Simulation summary

HfTiZr2Co2Si4 (C222) was studied in DFT-LDA (remark: doubtful: it includes the strain energy of another functional's geometry), where its energy relative to the composition-weighted average of HfZrCoSi2 and TiZrCoSi2 in their I-4m2 forms equals 3.871 meV per atom.